Compound	Space group	System	Theory	Remark	Result	experimental value
TaVSe₅	Pmc2₁	-	PBEsol	-	volume per atom 23.8 Å3/atom	-
Pd₂SeTe	P6̄m2	-	PBE+SOC	-	mean density of states in a window of roughly ±0.2 eV centred on E_F 0.553 states/eV per atom	-
Li₂Zn₂AlSb	R3m	-	vdW-DF	-	mean density of states in a window of roughly ±0.2 eV centred on E_F 0.250 states/eV per atom	-
WMoSe₂Te₂	P3m1	biaxially strained by -1.5% in the (0001) plane, cell otherwise fixed	GW (G₀W₀@PBE)	doubtful: the k-points may have missed a band edge, or a crossing of bands	theoretical bandgap energy 0.94 eV	-
LiCaHfNbO₆	F4̄3m	-	PBEsol	-	mass density 5.365 g/cm³; mean distance to the closest neighbouring atom 2.144 angstrom; lattice parameter a 8.005 angstrom; average Li-site bond length (12 nearest neighbors) 2.831 angstrom	-
Ta₂Nb₄S₁₅	Cm	-	HSE06@PBE	-	theoretical E_g^dir 1.415 eV	-
TaNbS₈	P422	under +1.2% shear between [100] and [001]	r²SCAN	-	theoretical bandgap energy 0.00 eV	-
Ba₂ZrTiO₆	P4mm	-	SevenNet-0 (machine-learned potential)	-	E_form -3.18 eV per atom	-
SrCaRu₂O₆	I4̄2m	-	SCAN	doubtful: it includes the strain energy of another functional's geometry	E_form -2.02 eV per atom	-
AgCuCr₂Se₄	Cm	(001)-plane biaxial strain: +3%	PBE	-	magnetic moment 0.75 μB per atom	-
YLu₂F₉	P3̄m1	-	PBEsol	-	mass density 6.053 g/cm³	-
K₂TaSbO₆	P4/mmm	-	SevenNet-l3i5 (machine-learned potential)	-	lowest Γ-point phonon frequency excluding acoustic modes (imaginary reported as negative) 20.54 1/cm	-
In2AlN3	Immm	-	GLLB-SC	-	theoretical E_g^dir 2.455 eV	-
HfMn₃Fe₃SiGe₅	P2	-	vdW-DF-cx	-	magnetic moment 0.71 μB per atom	-
W₃MoSe₄Te₄	Pmm2	-2% [001] uniaxial strain	PET-OMat-S+D3(BJ) (machine-learned potential)	-	strain energy per atom 3.611 meV atom⁻¹; σ_uniaxial (tensile > 0) -2.659 GPa	-
NbWAl₁₀	P312	(0001)-plane biaxial strain: -1.5%	MACE-MPA-0 (machine-learned potential)	-	volume per atom 15.1 Å3/atom	-
SrBeTiPb2	P4/nmm	+0.75% biaxial strain in the (001) plane	PBEsol	doubtful	mean density of states in a window of roughly ±0.2 eV centred on E_F 0.674 states/eV per atom; largest local spin magnetic moment μ_spin 0.861 μB	-
Ge₃Si₂	R3m	(100)-plane biaxial strain: +1.5%	SevenNet-l3i5 (machine-learned potential)	-	strain energy per atom 4.251 meV atom⁻¹; average in-plane stress (σ_xx + σ_yy)/2 (tensile > 0) 1.996 GPa	-
Rb₂NaCo₃F₁₂	C2/m	-	PBE+U	-	lattice parameter a 12.44 angstrom; b 7.496 angstrom; c-axis lattice parameter 7.265 angstrom; conventional-cell β 122.8 degrees	-
In5GaSb6	Cm	-	PET-MAD-S 1.6 (machine-learned potential)	-	lowest Γ-point phonon frequency excluding acoustic modes (imaginary reported as negative) 37.15 1/cm	-
HfTa₂	Fd3̄m	-	PBE	-	volume per atom 20.1 Å3/atom	-
In₂Sb₂SeTe₅	Cm	-	PET-OMAD-S (machine-learned potential)	without LO-TO splitting	maximum zone-center phonon frequency (no LO-TO splitting) 166 1/cm	-
Al4TeSe2S	P3m1	-	PBE+D3(BJ)	-	E_form -0.59 eV per atom	-
14H-SiC	P3m1	-	PBE	-	theoretical bandgap energy 1.81 eV	SiC (4H, P63mc): band gap = 3.23 eV (300 K)